Calculated properties

## SiC in P63mc, recoiling Si atom, 4H polytype, on one of the polytype's inequivalent sites, bonded to 4 C, 192-atom cell at 0 K, kicked about 3° off [11-20], 37° from pointing at a bonded neighbour, on a line that passes 0.2 Å from the Si atom 3.1 Å ahead, one trajectory after a recoil of 56.3 eV
r²SCAN molecular dynamics results
potential energy over the perfect crystal's (at 415.22 fs): 27.61 eV
potential energy over the perfect crystal's (at 618.98 fs): 19.34 eV

## borophosphosilicate glass with three B and two P to 14 Si (modelled as Si28B6P4O75), reaction P=O + H2 → P(H)-OH of one molecule with one P=O bond, at the bond with the lowest transition state found
r²SCAN+rVV10 results
remark: barely checked against measurements; the glass is a bond-switching model; probably about 0.2 eV too low, to judge by coupled cluster on molecules
activation barrier (from the molecule's lowest state beside the bond): 1.23 eV

## Cu in Fm-3m, solute Pt on the (111) surface, unreconstructed, with the A step (close-packed, with a square microfacet), on the vicinal (557) surface with terraces 12.4 Å wide, one Pt per 7.6 Å of step, with Pt in place of a top-layer Cu atom at the step's foot
PBEsol results
remark: converged only to about 0.04 eV
change in the work function from the clean surface's: 0.09 eV

## half-monolayer (2×1) phase of O in triply coordinated sites on Mo(110), O atom (in C9H21O3Ti; bonded to C and Ti; one of 2 alike) of reacted Ti(OiPr)4 (split into C9H21O3Ti (on Mo and O) and C3H7O (on Mo)), coverage 0.55 × 10¹⁴ cm⁻²
PBEsol ΔSCF on r²SCAN+rVV10 geometries results
remark: not checked against measurements; other products may be lower
core-level O 1s binding-energy shift (relative to O bonded to C and Ti in gaseous Ti(OiPr)4, after adding the adsorbate-free surface's work function): -0.24 eV

## zinc-blende GaP in F-43m, tungsten at the gallium position, charge +1, spin 1, about Td symmetry, nucleus: W with 4 P at 2.36 Å, part of the defect and with the most spin
r²SCAN on HSE06 geometries results
remark: transition-metal guests' couplings missed their lab check; the orbital term is left out, and may be large; the isotropic part lacks core polarization; in a test radical the isotropic part was over 25% off the all-electron value
axial ¹⁸³W hyperfine coupling b (A∥ = a + 2b): 0.00 MHz

## the reaction Ni(iPr-dad)2* → Ni(iPr-dad)* + iPr-dad* on Ni/Si-terminated NiSi(111) precovered with 3.9 CH3 per nm², 1.54 nm² cell, iPr-dad: 1,4-diisopropyl-1,4-diazabutadiene
rev-vdW-DF2 results
remark: this method missed its lab check on clean surfaces' barriers; DFT didn't follow the whole path
activation barrier from the adsorbed reactant: 1.81 eV
energy of the transition state relative to the gas-phase reactant: 0.91 eV

## amorphous SiO2 with 4.1 OH per nm², etch step (*O)3SiF + CF4(g) → (*O)2SiF2 + *OCF3 (CF4 breaking the Si-O back bond), at the Si that starts bonded to F at 1.58, O at 1.60, O at 1.61 and O at 1.63 Å, whose 1.63 Å bond breaks, 1.45 nm² cell
transition-state theory on RPBE//r²SCAN+rVV10 results
remark: r2SCAN+rVV10 missed its lab check on barriers; one patch of a glass that a learned potential made; one site of one small amorphous model; the reference surface relaxed to a lower form; the surface is metastable, as it has a lower form
log10 of the rate of crossing the barrier in s⁻¹ (from the gas at 1 Torr, per free site, 25 °C): -58.4
log10 of the rate of crossing the barrier in s⁻¹ (from the gas at 1 Torr, per free site, 250 °C): -32.3
log10 of the rate of crossing the barrier in s⁻¹ (from the gas at 1 Torr, per free site, 600 °C): -18.3

## an intermediate of the gas-phase ligand exchange Sc(N(CH3)2)3 + AlCl3 → Sc(N(CH3)2)2Cl + Al(N(CH3)2)Cl2, singlet, with both the old and the new bonds
ωB97X-D3(BJ) results
Sc-N distance (bond that the reaction breaks): 2.24 Å
Sc-N Mayer bond order (bond that the reaction breaks): 0.42
Al-Cl distance (bond that the reaction breaks): 2.25 Å
Al-Cl Mayer bond order (bond that the reaction breaks): 0.70
Sc-Cl distance (bond that the reaction forms): 2.54 Å
Sc-Cl Mayer bond order (bond that the reaction forms): 0.53